| formula | space group | system | theory | remark | result |
|---|---|---|---|---|---|
| B3 AlSb | - | H interstitial (H_i), charge state +1 | DFT (PBEsol) | rough, as an atom is too loosely held to be harmonic | on-site IFC of H (softest axis) 0.2 eV/Å²; middle eigenvalue of the on-site force-constant matrix of H 0.3 eV/Å²; on-site spring constant k_max of hydrogen in the direction of greatest stiffness 11.5 eV/Å² |
| BH3* → BH2* + H* on Mo(321) precovered with 6.3 I/nm² | - | simulation cell of 1.11 nm² in the surface plane | RPBE//rev-vdW-DF2 | not checked against measurements | ΔrE for separately adsorbed species -0.39 eV |
| La- and W-codoped o-ZrO2 (Pca2₁), La at 12.5% and W at 6.25% of the cation sublattice | - | mechanically free, single Zr26La4W2O64 SQS, monodomain, long axis as 1, polarization as 3, sign of P taken from the fluorite reference | hybrid DFT (HSE06) | not checked against measurements | second-order elastic constant C11 204 GPa; second-order elastic constant C22 323 GPa; second-order elastic constant C33 322 GPa; second-order elastic constant C23 119 GPa; second-order elastic constant C13 55 GPa; second-order elastic constant C12 91 GPa |
| surface step Nb(CH3)* → Nb* + CH3* on the Si-terminated (10-12) facet of NbSi2 at 9.8 Si/nm² precoverage | - | simulation cell of 1.53 nm² in the surface plane | r2SCAN+rVV10//rev-vdW-DF2 | the same calculation in rev-vdW-DF2 missed its lab check on clean surfaces' barriers; the surface itself rearranges; the clean surface's value is doubtful | ETS(covered) − ETS(clean), both relative to the gas phase -0.83 eV |
| α-quartz GeO2 | P3121, #152 | Al–P complex (Al_Ge–P_Ge), charge 0, C1 symmetry, local vibrational mode: the 6th highest of 12, in a phonon gap | DFT (r2SCAN) | - | fraction of the mode's kinetic energy localized on the defect's P atom 0.27; modal KE fraction (O neighbour, 1.56 Å from defect P) 0.22; fraction of the mode's kinetic energy on an O atom 1.55 Å from the defect's P (larger fraction of 2 such atoms) 0.20; modal KE fraction (O neighbour, 1.50 Å from defect P) 0.07; KE(O)/KE(mode) for O at 1.55 Å from defect P (lower ratio of 2 such atoms) 0.05; modal KE fraction (nearby Ge, higher value of 2) 0.04 |
| Re | P63/mmc, #194 | cleavage fracture on (11-20) planes, cleaved between atomic layers spaced 1.38 Å apart | RPBE on rescaled r2SCAN geometries | not checked against measurements; in r2SCAN the structure is unstable, or nearly so, even before it's strained | work of cleavage into two relaxed (1×1) surfaces 5.85 J m⁻²; unrelaxed work of separation (both surfaces combined) 6.85 J m⁻²; σ_max of the rigid traction–separation curve (estimated at the r²SCAN peak position) 41.1 GPa |
| perovskite SrTiO3 with 2 Er for Ti and 1 O vacancy in 8 formula units | - | lowest arrangement found, stress-free, space group P1, pseudocubic axes a ≤ b ≤ c, single domain at 0 K and fixed strain | DFT (PBEsol) | the same calculation in r2SCAN+rVV10 missed its lab check; the cell is polar, so this may be a frozen ferroelectric's response; omits the quantum motion that keeps real SrTiO3 non-polar | average total (electronic + ionic) dielectric constant 33.0; static dielectric tensor component εaa 37.7; total (electronic + ionic) dielectric constant along b 32.6; zero-frequency relative permittivity for E ∥ c 28.7 |
| HF-induced B–O bond rupture in aqueous solution for the borosilicate glass model B(OH)2-OSi(OH)3 | - | 1 additional explicit water molecule(s), etchant 1 mol/L, associative pathway | PBE0-D3(BJ)/SMD//B3LYP-D4 | this method missed its lab check | Gibbs free energy of association of the separated reactants into the reactant complex at 25 °C 13.7 kJ mol⁻¹; Gibbs free energy of the first transition state (B-F bond formation and H transfer) relative to the separated reactants at 25 °C 54.6 kJ mol⁻¹; ΔG for forming the first intermediate, an adduct, from the separate reactants at 25 °C 54.1 kJ mol⁻¹; G_rel of the 2nd TS (H transfer, 25 °C, reference: reactants at infinite separation) 68.9 kJ mol⁻¹; second-intermediate free energy referenced to the free reactants (adduct, 25 °C) 16.5 kJ mol⁻¹; ΔG(TS3, 2 H transfers) vs. separated reactants at 25 °C 51.6 kJ mol⁻¹ |
| hydrolysis of Si(OH)3–N(CH3)SiH3 (a cluster mimicking SiCN) at the Si–N bond promoted by H3PO4(aq) | - | microsolvated by 3 extra waters, 1 mol/L etchant, associative route | PBE0-D3(BJ)/SMD//B3LYP-D4 | this method missed its lab check; another of the molecules may react from a side branch more easily; ωB97M-V's Si-N barriers are far below those from measured etch rates | largest free energy barrier at 25 °C measured from the reactants or any preceding minimum 33.9 kJ mol⁻¹; lg(k/s⁻¹) per bond from Eyring theory at 25 °C and c(etchant) = 1 mol/L 6.8 |
| SiH3Cl* → SiH3* + Cl* on NiSi(111) (Ni/Si-terminated) with 1.3 nm⁻² of preadsorbed N,N'-diisopropylacetamidinate | - | 1.54 nm² cell, iPr-amd: N,N'-diisopropylacetamidinate | r2SCAN+rVV10//rev-vdW-DF2 | not checked against measurements; an adsorbed state may be short-lived | ΔrE for separately adsorbed species -1.35 eV |
| the reaction Ti(HCl)CpNCl* → TiCpNCl* + HCl* on N/Ti-terminated TiN(100) | - | - | RPBE//rev-vdW-DF2 | no saddle was found on the path; a reactant or product has no intact minimum | barrier along the proposed path, relative to the adsorbed reactant 0.16 eV |
| the aqueous cleavage of the Si-O bond of Si(NH2)3-OSiH3 (a cluster model of silicon oxynitride) by two HF | - | 3 further explicit waters, etchant at 1 mol/L, its parts already together, associative path | ωB97M-V/SMD//B3LYP-D4 | this method missed its lab check; probably overstates the barrier, as another protonated group would leave first | largest free energy barrier at 25 °C measured from the reactants or any preceding minimum 75.9 kJ mol⁻¹; decadic logarithm of the Eyring–Polanyi rate per bond in s⁻¹ at 25 °C with the pre-formed etchant complex at 1 mol dm⁻³ -0.5 |
| HF-adsorbed β-Si3N4(0001) (5.3 HF per nm², starting termination 6.0 F and 6.0 NH per nm²) | - | removal of one surface atom as SiF4(g), lateral cell area of 1.50 nm² | r2SCAN+rVV10 | not checked against measurements; a rebuilt layer, which a real surface needn't reach; an upper bound | lowest-energy removal cost among the sites examined, any ligands taken off the surface 1.74 eV |
| Si(100)-(2×1):H with one H bonded to each Si of every dimer | - | band of the antisymmetric C-H stretch of CH2 bonded to two C (one mode per cell) at the reacting site after the step Si-H* + Ru(EtCp)(dmpd) → Si-Ru(EtCp)* + Hdmpd (dmpd = 2,4-dimethylpentadienyl), lateral cell size 1.2 nm² | rev-vdW-DF2 | not checked against measurements; the product may have lower forms | infrared band strength per cell for out-of-plane polarisation 0.1 km/mol |
| gas-phase dissociation Co(CO)(NO)(NMe3)⁻ → Co(NO)(NMe3)⁻ (as loosely held pieces) + CO | - | - | ωB97M-V//ωB97X-D3(BJ) | not checked against measurements; spin-contaminated | ΔE of dissociation at 0 K 1.78 eV |
| nitrided SiO2 film on the Si(001) substrate | - | Si atom (bonded to 1 O at 1.69 Å, 1 N at 1.75 Å and 2 Si at 2.33 to 2.36 Å; bonded to the added O; 1.2 Å into the Si from the interface) at a regular Si-Si bond with added H and OH (charge 0; 1.0 Å into the Si from the interface) in a stack | hybrid DFT (HSE06) | one small model of the interface | ground-state intrinsic atomic orbital charge q_IAO of Si 0.90 e |
| interstitial Hf in amorphous TaC | - | geometry-optimized from the largest cavities, site average | DFT (r2SCAN) | a learned potential made the glass | net atomic charge of Hf at its resting site from Bader analysis 1.69 e; volume assigned to hafnium at rest by Bader partitioning of the charge density 12.7 Å³; magnetic moment of Hf at rest (not at a saddle point) 0 Bohr magnetons; shortest interatomic distance from Hf after relaxation 2.18 Å |
| surface reaction cyclo[C(CHC)CH(O)CHCHCH](ads) → cyclo[C(CHC)CH(O)CHCCH](ads) + H(ads) on Rh(100) | - | - | harmonic transition-state theory on r2SCAN+rVV10//rev-vdW-DF2 | the same calculation in rev-vdW-DF2 missed its lab check on barriers | log10(kf/s⁻¹) at 200 °C 4.7; log10(kf/s⁻¹) at 300 °C 6.2; log10(kf/s⁻¹) at 400 °C 7.3; log10 of the reverse reaction rate per site in s⁻¹ at unit coverages and 300 °C 8.6 |
| SiH2I2* → SiH2I* + I* on Si-terminated Mo3Si(110) with 5.9 I nm⁻² preadsorbed | - | simulation cell of 1.35 nm² in the surface plane | RPBE//rev-vdW-DF2 | only an estimate, as no saddle converged; it binds differently on the clean surface | ETS(covered) − ETS(clean), both relative to the gas phase 3.59 eV |
| bare α-Al2O3(0001) | - | reaction GaEt3 → GaEt2* + Et* (dissociative adsorption), periodic cell with a 1.37 nm² cross section | r2SCAN+rVV10 | - | d(Ga–O) of the new bond in the product 2.00 Å; d(C–Al) of the new bond in the product 1.98 Å |
| hydroxylated m-HfO2(001) surface at a bridging OH coverage of 7.6 nm⁻² | - | band of the bend of OH bonded to two Hf (the 3rd highest in wavenumber of 4 such; 4 modes per cell) at the reacting site after the step O-H* + HfCl4 → O-HfCl3* + HCl, lateral cell size 1.1 nm² | rev-vdW-DF2 | such values missed their lab check in r2SCAN+rVV10; the product may have lower forms | intensity-weighted average harmonic wavenumber 746 cm-1 |
| a-In-Ga-Zn-O (In:Ga:Zn = 5:1:3) containing an H_i defect | - | 168-atom supercell, sample 4 | HISS + transition-state theory with r2SCAN prefactors | a learned potential made the glass; the activation energy is too high, to judge by measurements | log10 of the defect diffusivity in cm²/s, charge +1, 100 °C -16.9; log10 of the defect diffusivity in cm²/s, charge +1, 200 °C -13.9; log10 of the defect diffusivity in cm²/s, charge +1, 300 °C -12.0; log10 of the defect diffusivity in cm²/s, charge +1, 400 °C -10.7 |
| diamond-cubic Ge | Fd-3m | In on Ge's site next to In on Ge's site, net spin 0 μB at charge 0 and 1 μB at charge -1 | HISS | the pair isn't bound at some charges | offset ΔQ of the potential energy curve minima for charge states 0 and -1 2.52 amu^½ Å; largest atomic displacement between the 0 and -1 charge states 0.13 Å |
| boundary diffusion of Zn in hcp Ru along the (10-13)[1-210] symmetric tilt boundary | - | - | RPBE | the same calculation in r2SCAN missed its lab check | activation energy for migration of the Zn–vacancy pair on Ru sites along [1-210] 1.24 eV; activation energy for migration of the Zn–vacancy pair on Ru sites along [30-3-2] 2.85 eV |